DFT results

formula; space group; method; remark; result
Ir2Mg2La; I4/mmm, #139; r²SCAN; -; atomic volume 20.7 Å^3/atom
Al16Ni7Zr6; Fm-3m, #225; r²SCAN; -; B0 142 GPa
RuLi6KO6; R-3m, #166; r2SCAN shifted to the HSE06 gap; -; "refractive index perpendicular to the c axis at 589 nm 2.10; RI at 589 nm (along c) 2.05"
Cu2Ni2La3Si4; Immm, #71; r²SCAN; -; "electric field gradient Vzz at Cu 6.78 ×10²¹ V/m²; electric field gradient asymmetry η at the copper nucleus 0.35; Cu quadrupolar coupling constant CQ (absolute value) 36.1 MHz; frequency of the uppermost Cu NQR line 18.4 MHz"
Zr4CuC2S; P-6m2; r²SCAN; -; total magnetic moment per atom 0.09 μB per atom
Ag2V3TeS6; Pm; r²SCAN; -; B0 66 GPa
Al5Ni2Ba; Immm, #71; r²SCAN; -; "Im ε_inter at ħω = 0.5 eV 40; Im ε_inter at ħω = 0.75 eV 44; Im ε_inter at ħω = 1 eV 31; Im ε_inter at ħω = 1.25 eV 24; Im ε_inter at ħω = 1.5 eV 21; Im ε_inter at ħω = 2 eV 14"
BaTm2CuO5; Pnma; HSE06; 4f moments left out; maximum magnitude of the atomic-sphere moment μ(Cu) 0.71 Bohr magnetons
IrRuNi; Ama2, #40; r²SCAN; -; "Fermi-level DOS projected onto Ni 3d orbitals (per eV per Ni atom) 1.24; Fermi-level DOS projected onto Ru 4d orbitals (per eV per Ru atom) 1.27; Fermi-level DOS projected onto Ir 5d orbitals (per eV per Ir atom) 0.97"
Rh3FeZr8; C222, #21; r²SCAN; -; atomic volume 19.7 Å^3/atom
NaK2SbSe4; I-42m, #121; r2SCAN+rVV10; -; "electric field gradient Vzz at K -1.81 ×10²¹ V/m²; electric field gradient asymmetry η at the potassium nucleus 0.79; K quadrupolar coupling constant CQ (absolute value) 2.64 MHz; frequency of the uppermost K NQR line 1.45 MHz; electric field gradient Vzz at Na -0.74 ×10²¹ V/m²; electric field gradient asymmetry η at the sodium nucleus 0.00"
C15H16AlN3O; P-1, #2; r2SCAN+rVV10; -; "density of states effective mass for electrons 5.1 m0; effective DOS Nc (T = 300 K) 2.9e+20 cm⁻³; spacing of the two lowest CBs 0.01 eV; effective mass of holes 6.0 m0; mdh* 5.6 m0; effective valence band density of states (300 K) 3.3e+20 cm⁻³"
SmBrClF; R3m, #160; r2SCAN+rVV10; -; "density of states effective mass for electrons 1.1 m0; effective DOS Nc (T = 300 K) 2.8e+19 cm⁻³; spacing of the two lowest CBs 1.08 eV; effective mass of holes 1.9 m0; mdh* 3.1 m0; effective valence band density of states (300 K) 1.3e+20 cm⁻³"
Pu2CdMgO8; Cmmm, #65; r2SCAN+U; -; "nearest-neighbour bond length d(Pu–O) 1.90 Å; nearest-neighbour bond length d(Mg–O) 2.08 Å; nearest-neighbour bond length d(Cd–O) 2.15 Å"
SnPdNa2F8; P-1, #2; r2SCAN shifted to the HSE06 gap; -; "refractive index for 589 nm light polarised at an angle of 44° to the b-axis 1.43; refractive index at 589 nm at 26° to the c axis 1.49; 589 nm refractive index along an indicatrix axis inclined at 44° to a 1.54"
Sr8Pd2Au; C2/m; r²SCAN; -; B0 20 GPa
TmSm2Li3Se6; C2/m, #12; r²SCAN; -; splitting of the top two valence bands 0.07 eV
Bi2Ba6PSe; P21/c, #14; r2SCAN+rVV10; -; "electric field gradient Vzz at Se -3.43 ×10²¹ V/m²; electric field gradient asymmetry η at the selenium nucleus 0.90"
Al2ZnPd2; P4/mbm, #127; r²SCAN; -; "Zn quadrupolar coupling constant CQ (absolute value) 25.2 MHz; frequency of the uppermost Zn NQR line 7.56 MHz; electric field gradient Vzz at Al 1.98 ×10²¹ V/m²; electric field gradient asymmetry η at the aluminum nucleus 0.85; Al quadrupolar coupling constant CQ (absolute value) 7.01 MHz; frequency of the uppermost Al NQR line 1.90 MHz"
In2ClF; P21/m; r2SCAN+rVV10; -; "5s orbital population per In atom (occupied states) 1.6; DOS-weighted average of E − E_VBM over occupied In 5s states -3.91 eV; 5p orbital population per In atom (occupied states) 0.9; DOS-weighted average of E − E_VBM over occupied In 5p states -4.70 eV; 3p orbital population per Cl atom (occupied states) 5.4; DOS-weighted average of E − E_VBM over occupied Cl 3p states -4.70 eV"
GaIr3La2; R-3m, #166; r²SCAN; -; "nearest-neighbour bond length d(Ir–Ga) 2.62 Å; nearest-neighbour bond length d(La–Ir) 3.00 Å"
Ca3GaAlGe2; Imm2; r²SCAN; -; "elastic stiffness C11 136 GPa; elastic stiffness C12 17.9 GPa; elastic stiffness C13 25.7 GPa; elastic stiffness C22 87.0 GPa; elastic stiffness C23 23.5 GPa; elastic stiffness C33 119 GPa"
FeBiSbO6; P312, #149; r2SCAN+U; -; "magnitude of the spin contribution to the iron magnetic moment in the presence of SOC 3.89 Bohr magnetons; net spin moment with SOC 4.28 μB per formula unit"
Sr3BaSb3; P213, #198; r2SCAN+rVV10; -; formation energy -1.23 eV atom⁻¹